Computed values

hybrid DFT (HSE06) run on wurtzite AlN [P63mc], interstitial W, neutral (remark: from a small supercell, whose images affect the defect strongly) finished: tungsten–aluminum separation for the 4th to 6th closest neighbouring aluminum atoms = 2.42 Å, bond-stretching force constant k between W and its 4th through 6th closest Al atoms = 8.9 eV/Å²